DFT results

| formula | space group | functional | Young's modulus [GPa] |
|---|---|---|---|
| tetragonal Mg11As4Se5 | I-4m2, tetragonal | r²SCAN | 61 |